{"compound": "Ta(NH2)Cl2* → Ta(HCl)(NH)Cl* on the N-terminated ε-TaN(10-11) surface", "method": "RPBE//rev-vdW-DF2", "intrinsic activation energy of the surface step, from the adsorbed reactant [eV]": 2.65}
{"compound": "solid Mg(C13H25N2)2 (C13H25N2 has SMILES CC(=CC(C)=NC(C)(C)C)[N-]C(C)(C)C)", "system": "molecular crystal, space group P21/c, 4 formula units per primitive cell", "method": "r²SCAN+rVV10//rev-vdW-DF2", "remark": "the same calculation in rev-vdW-DF2 missed its lab check on differences between like compounds", "energy of sublimation in the static-lattice approximation [kJ/mol]": 154.3, "Δ_subH at 298 K (approximated by static Δ_subE − 2RT) [kJ/mol]": 149.3}
{"compound": "gas-phase reaction BiMe2(OtBu) → BiMe2 + OtBu", "method": "a collision-limit estimate on PBE0-D3(BJ)", "remark": "not checked against measurements", "log₁₀ of the upper-bound high-pressure-limit rate coefficient in s⁻¹ at 200 °C": -7.9, "log₁₀ of the upper-bound high-pressure-limit rate coefficient in s⁻¹ at 300 °C": -3.2, "log₁₀ of the upper-bound high-pressure-limit rate coefficient in s⁻¹ at 400 °C": 0.2}
{"compound": "gaseous Ru(tfac)2", "system": "tfac: trifluoroacetylacetonato", "method": "PBE0-D3(BJ)", "permanent dipole moment [D]": 0.00, "energy of the highest-lying occupied molecular orbital [eV]": -6.06, "calculated frontier orbital energy gap [eV]": 3.31, "zero-point vibrational energy [kJ/mol]": 475.2, "S⦵(298 K) [J/(mol K)]": 638, "harmonic vibrational frequency of the most intense IR band [cm-1]": 1633}
{"compound": "isolated neutral P–V atom pair", "system": "lowest electronic state found, spin-unrestricted", "method": "scalar-relativistic PBE0", "remark": "unlike r2SCAN's", "excess of α over β electrons at an interatomic distance of 0.8 Å": 4, "excess of α over β electrons at an interatomic distance of 1.1 Å": 2, "excess of α over β electrons at an interatomic distance of 1.4 Å": 2}
{"compound": "pristine CoSi2(111) terminated by a complete Si–Co–Si triple layer", "system": "surface Co atom (bonded to H and 7 Si, and to B of the adsorbate; 0.4 Å below the adsorbate-free surface's top heavy atom) beside reacted B2H6 (split into B2H5 (on Co and Si) and H (on Co)), coverage 0.91 per nm²", "method": "r²SCAN ΔSCF on r²SCAN+rVV10 geometries", "remark": "its lab check passed, but had no case like this; other products may be lower", "Co 2p3/2 binding energy shift relative to the substrate peak [eV]": 0.02, "initial-state term of ΔEB(Co 2p3/2) relative to the substrate line [eV]": 0.20, "ΔBE_final(Co 2p3/2) vs. substrate peak [eV]": -0.18}
{"compound": "clean tungsten (110) surface", "system": "reaction [C2H5O]* + HfCl4 → Cl* + [C2H5O]HfCl3 at a full inhibitor layer of ethanol (bound by EtOH → C2H5O* + ½ H2; 6.7 per nm²), less one molecule per cell,, 1.48 nm² cell", "method": "optB88-vdW//r²SCAN+rVV10", "remark": "not checked against measurements; from a constrained structure, not a true saddle; the reference layer relaxed to a lower form; the top may be a constrained point on the way into the layer", "ΔETS (vs. separated reactants) [eV]": 0.58}
{"compound": "Rh self-diffusion along the coincidence interface of Rh(111) with O-terminated α-quartz SiO2(0001)", "system": "matched at 13:4 surface cells, rotated by 13.9°, SiO2 strained by -1.5% and -1.5%", "method": "DFT-r2SCAN", "remark": "this method missed its lab check; an idealized interface; metastable, as the host can rebuild around the defect", "activation energy in the easiest direction minus the bulk value [eV]": -1.57}